Calculated properties

We ran r2SCAN on YCu2As2 (space group #62) and found that its density is 6.70 g/cm³, its energy above competing phases is 61 meV/atom, its cohesive energy is 4.22 eV/atom and its states at Fermi level is 0.37 per eV per atom. When RbLiBeF4 (space group #143) is calculated with r2SCAN, the density is 3.15 g/cm³, the energy above competing phases is 57 meV/atom and the cohesive energy is 4.65 eV/atom. We ran r²SCAN+U on Rb2MnCl2F4 (space group #139) and found that its density is 3.44 g/cm³ and its energy above competing phases is 23 meV/atom. When RbScTiO4 (space group #148) is calculated with r²SCAN+rVV10, the density is 3.35 g/cm³, the energy above competing phases is 52 meV/atom and the cohesive energy is 6.29 eV/atom. When Pm2Ac3AsS3 (space group #156) is calculated with r2SCAN, the density is 7.09 g/cm³, the energy above competing phases is 33 meV/atom and the states at Fermi level is 0.45 per eV per atom. We ran r2SCAN on BaSc2OF6 (space group P4/mbm) and found that its density is 4.16 g/cm³ and its cohesive energy is 5.84 eV/atom. We ran PBE on KSrSb (space group #62) and found that its density is 3.38 g/cm³ and its cohesive energy is 2.53 eV/atom. When SnBr2 (space group Pmn21) is calculated with rVV10, the density is 4.60 g/cm³. Experiment gives SnBr2 (Pnma) a density of 4.923 g/cm³. When UBe2Ge2 (space group #139) is calculated with PBE, the density is 8.61 g/cm³, the energy above competing phases is 122 meV/atom, the cohesive energy is 4.33 eV/atom and the states at Fermi level is 1.20 per eV per atom. When Na3TlSiO4 (space group P-1) is calculated with r2SCAN, the density is 4.72 g/cm³, the energy above competing phases is 48 meV/atom and the cohesive energy is 4.42 eV/atom. We ran PBE on CoIn2 (space group #70) (ISPIN = 1) and found that its density is 8.57 g/cm³, its cohesive energy is 3.18 eV/atom and its states at Fermi level is 0.84 per eV per atom. Experiment gives CoIn2 (CuMg2 type, Fddd) a density of 8.68 g/cm³. We ran PBE on Cs2Al2S3Br2 (space group #215) and found that its density is 2.61 g/cm³, its energy above competing phases is 12 meV/atom and its cohesive energy is 3.63 eV/atom.